- a-InGaZnO4 at a low density of 4.75 g/cm³, defect-free: r2SCAN with semicore states (remark: such values missed their lab check, which had only other elements; a learned potential made the glass) ¹¹⁵In C_Q magnitude averaged over sites and over 8 quenched models 244 MHz, average absolute indium-115 quadrupole coupling constant C_Q (smallest of 8 quenched samples) 206 MHz, mean absolute ¹¹⁵In quadrupolar coupling constant C_Q (maximum of 8 quenched samples) 293 MHz, scatter (1σ) of the mean size of the quadrupole coupling C_Q of ¹¹⁵In (over 8 quenched samples) 26 MHz
- amorphous In-Ga-Zn oxide (In:Ga:Zn = 3:1:2), defect-free: r2SCAN (remark: such values missed their lab check, which had only other elements; a learned potential made the glass) ¹¹⁵In C_Q magnitude averaged over sites and over 7 quenched models 207 MHz, average absolute indium-115 quadrupole coupling constant C_Q (smallest of 7 quenched samples) 193 MHz, mean absolute ¹¹⁵In quadrupolar coupling constant C_Q (maximum of 7 quenched samples) 220 MHz, scatter (1σ) of the mean size of the quadrupole coupling C_Q of ¹¹⁵In (over 7 quenched samples) 11 MHz